DFT results

compound, system, method, remark, result
Ge(110) with a single hydrogen atom chemisorbed on each first-layer germanium atom, "etch step (*Ge)(*GeH)2Ge(OH) + H2O(g) → (*GeH)2Ge(OH)2 + *GeH (H2O breaking the Ge-Ge back bond), simulation cell of 1.36 nm²", r2SCAN+rVV10, not checked against measurements, adsorption energy of the pre-reaction complex (negative if exothermic) -0.37 eV; reaction energy ΔE_r (product relative to isolated reactants) 0.30 eV
otherwise H-saturated Si(001)(2×1) containing SB steps without rebonding, "reaction Si3H8(g) → SiH(SiH3)2* + H* (dissociative adsorption) at two neighbouring atoms of a step's edge (bare Si and bare Si), A = 4.73 nm² per surface cell", r2SCAN+rVV10, not checked against measurements, precursor-state adsorption energy before reaction (negative = bound) -0.46 eV; ΔE_rxn from the separated reactants to the product -2.48 eV